DFT results

According to ωB97M-V//ωB97X-D3(BJ), the gas-phase dissociative electron attachment e⁻ + Sb(vinyl) → Sb⁻ + C2H3 (remark: not checked against measurements) has a minimum energy thermochemically required for the reaction at 0 K of 1.44 eV.